First-principles data

Formula  System  Theory  Remark  log10 of the uptake rate on TiN(100) over that on SiO$_2$ at 150 °C  log10 of the uptake rate on TiN(100) over that on SiO$_2$ at 250 °C  log10 of the uptake rate on TiN(100) over that on SiO$_2$ at 350 °C
bare TiN(100) versus amorphous SiO2 with 4.1 OH per nm²  initial uptake of RuO4 after the inhibitor butylphosphonic acid (100 Pa; a layer with a one-molecule gap in each cell wherever it stays), precursor at 10 Pa  transition-state theory on rev-vdW-DF2//r2SCAN+rVV10 (no better than guessing on published processes)  this method missed its lab check on sticking probabilities; first steps on ideal surfaces, not a film's selectivity; one patch of a glass that a learned potential made; the slab has a lower form; this approach missed its lab check on selectivity; uptake on TiN(100) is rough  10.7  9.3  9.2